Calculated properties

Task: estimate the HSE result for a Sn–F defect pair (Sn_Ga–F_i) in indium gallium zinc oxide (space group P2/m) (Ga and Zn ordered in rows, charge +1, spin 1/2, about Cs symmetry, nucleus: Zn with 4 O at 1.96 to 1.99 Å, 3.53 Å from the atom with the most spin, mean of 2 alike).
Answer: ⁶⁷Zn quadrupolar coupling constant CQ 7.89 MHz, η 0.81, atomic spin population (Voronoi partitioning) 0.004 electrons, s-orbital spin population in the atom's PAW sphere -0.002 electrons, site-projected net spin of p character (PAW sphere) -0.001 electrons and Nd↑ − Nd↓ in the atom's PAW sphere 0.006 electrons

Q: What does PBEsol on r²SCAN geometries give for Va_N-mediated Pt_N diffusion in TiAlN2 (titanium aluminum nitride) (space group I41/amd) (an ordered alloy) (remark: the same calculation in r2SCAN missed its lab check; diffusion in real samples may be far faster)?
A: The activation energy of diffusion with equilibrium vacancies, referenced to N2 is 6.40 eV.

Q: What does HSE06//r²SCAN+rVV10 give for the removal of one surface atom as GaF(g) on initially clean GaAs(110) with 8.9 adsorbed HF molecules per nm² (1.35 nm² cell) (remark: not checked against measurements; an upper bound)?
A: The removal energy at the easiest site found, with any ligands taken from the surface is 2.81 eV.

Q: What does r²SCAN+rVV10 give for a top In atom (originally bonded to 5 O) carrying 3 tfac (the surface has 3 H on its O atoms; tfac = trifluoroacetylacetonate) on clean bixbyite In2O3(111) (1.78 nm² cell) (remark: a state may be metastable; crowded by its periodic images)?
A: The Bader charge of the In atom is 2.00 e, the Σq_Bader over the ligands is -2.26 e, the outward movement of the In atom is 1.64 Å, the shortest In–surface bond length is 2.07 Å and the number of surface bonds retained by the In atom is 2.

Q: What does PBE0-D3(BJ)//ωB97X-D3(BJ) give for the gas-phase dissociative ionization e⁻ + SiMe(NH2)3 → SiMe(NH2)2 + NH2⁺ + 2 e⁻ (remark: not checked against measurements)?
A: The thermodynamic energy threshold E_thr at 0 K is 15.66 eV.

Task: estimate the transition-state theory on rev-vdW-DF2//r²SCAN+rVV10 (no better than guessing on published processes) result for the initial uptake of MoCl5 after the inhibitor (dimethylamino)trimethylsilane (100 Pa; a layer with a one-molecule gap in each cell wherever it stays, which leaves bare Al2O3 with none) on bare Mo(110) versus bare amorphous Al2O3 (precursor at 10 Pa) (remark: this method missed its lab check on sticking probabilities; first steps on ideal surfaces, not a film's selectivity; one patch of a glass that a learned potential made; the limits are for a further step that takes 1 s or no time; this approach missed its lab check on selectivity; uptake on Mo(110) may be too high; uptake on bare Al2O3 may be too high).
Answer: lower limit of log10 of the uptake rate on Mo(110) over that on bare Al2O3 (550 °C) 0.0 and upper limit of log10 of the uptake rate on Mo(110) over that on bare Al2O3 (550 °C) 1.1

Q: What does ωB97M-V/SMD//B3LYP-D4 give for the Si–C bond-breaking reaction of Si(OH)3-CH2SiH3 (a cluster modeling SiC or SiCO) with HF2⁻ in water (3 further explicit waters, etchant at 1 mol/L, an alternative to the lowest path found, dissociative path) (remark: this method missed its lab check)?
A: The Gibbs free energy barrier at 25 °C (largest rise from the reactants or any preceding minimum) is 173.5 kJ/mol.

Task: estimate the HSE result for an O atom (bonded to 2 Si at 1.59 to 1.61 Å with an angle of 153°; 4.7 Å into the amorphous SiO2 from the interface at the Si face (0001) of 4H-SiC) in a stack of SiO2 on the polar faces of 4H-SiC (remark: one small model of the interface).
Answer: O IAO charge (ground state) -0.92 e

Task: estimate the DLPNO-CCSD(T)/CBS//B3LYP-D4 plus ωB97M-V/SMD solvation result for the In-P bond-breaking step in wet etching of InP (modeled by the In(OH)2(H2O)-PH2 cluster) by liquid water (1 further explicit water, in pure water, hydrolysis) (remark: this method missed its lab check; the change with temperature is unreliable; the metal has fewer neighbors than in many solids, so may react far more easily than its film; the metal may hold too few waters; ωB97M-V's barriers on metals are below measured ones).
Answer: log10 of the pseudo-first-order Eyring rate constant per bond in s⁻¹ at 80 °C in pure water -3.8 and log10 of the pseudo-first-order Eyring rate constant per bond in s⁻¹ at 160 °C in pure water -2.1

Task: estimate the r²SCAN+rVV10 result for the reaction AsH3(g) → AsH2* + H* (dissociative adsorption) at two neighbouring rebonded atoms at a step's foot (bare Si and bare Si) on 2×1-reconstructed Si(001) with rebonded SB steps, otherwise H-terminated (4.73 nm² cell).
Answer: zero-point energy correction to the adsorption energy before reaction 0.07 eV and ZPE contribution to the overall reaction energy, from the separated reactants to the product 0.06 eV

Q: What does RPBE at r²SCAN's lattice give for a C–P defect pair (C_N–P_Si) in beta-trisilicon tetranitride (space group P63/m) (charge 0, C1 symmetry, local vibrational mode: the 2nd highest of 2, mostly of atoms other than the defect's P and C, in a phonon gap) (remark: its lab check passed, but had no case like this)?
A: The harmonic vibrational wavenumber is 829 cm^-1.

Q: What does r²SCAN + spin-orbit coupling + Boltzmann transport with a constant mean free path give for LuAu2 (space group I4/mmm) (r2SCAN structure) (remark: not checked against measurements)?
A: The [ρ(B) − ρ(0)]/ρ(0) (orbital, B ⊥ J, mean of three axes, Bλ = 100 T nm) is 0.49 %, the [ρ(B) − ρ(0)]/ρ(0) (orbital, B ⊥ J, mean of three axes, Bλ = 1000 T nm) is 19 %, the orbital Δρ∥/ρ0 averaged over three axes at Bℓ = 100 T·nm is 0.26 % and the orbital Δρ∥/ρ0 averaged over three axes at Bℓ = 1000 T·nm is 11 %.

Q: What does binary-encounter-Bethe (BEB) theory on Hartree-Fock orbitals with an ωB97M-V threshold give for gaseous BH(OMe)2 (name: dimethoxyborane) (remark: not checked against measurements)?
A: The ionization rate constant Kiz for Maxwellian electrons at Te = 2 eV is 1e-16 m³/s, the ionization rate constant Kiz for Maxwellian electrons at Te = 3 eV is 1.1e-15 m³/s, the ionization rate constant Kiz for Maxwellian electrons at Te = 5 eV is 8.9e-15 m³/s and the ionization rate constant Kiz for Maxwellian electrons at Te = 10 eV is 5.7e-14 m³/s.

Q: What does r²SCAN+rVV10 give for the band of the bend of OH bonded to two Al (mixed with the Al-O stretch of OH bonded to two Al; the 5th highest in wavenumber of 5 such; 2 modes per cell) at the reacting site after the step O-H* + MoCl5 → O-MoCl4* + HCl on hydroxylated (0001) surface of α-Al2O3 at a bridging OH coverage of 15.3 nm⁻² (1.4 nm² cell) (remark: not checked against measurements; the product may have lower forms; less sure, as it couples to atoms that were held)?
A: The infrared band strength per cell for out-of-plane polarisation is 22 km/mol.

Task: estimate the rev-vdW-DF2 result for MoO(OH)Cl2 on the (111) surface of molybdenum (remark: some starts fell apart, so it may be short-lived).
Answer: net Bader charge of the adsorbate -1.94 e, ΔΦ_ads at an area of 1.2 nm² per adsorbate 0.00 eV and upper end of the adsorbate's harmonic vibrational spectrum 3603 cm^-1

Q: What does r²SCAN give for an O atom (bonded to 1 Ga and 2 Zn; 3.82 Å from the defect) at an O vacancy (charge 0; the missing O was bonded to 1 Ga and 2 Zn; nearest metals Ga at 1.5 Å, Zn at 1.6 Å, Zn at 2.6 Å, Ga at 2.9 Å and Zn at 3.7 Å) in amorphous In-Ga-Zn oxide (In:Ga:Zn = 1:3:6) (remark: not checked against measurements; a learned potential made the glass; includes a lasting rearrangement of the glass; with the core hole its sign may differ)?
A: The O 1s binding energy shift in the initial-state approximation, relative to the O mean in the pristine film is -0.03 eV and the initial-state O 1s core-level shift (CLS) from the same atom's binding energy in the pristine structure is 0.13 eV.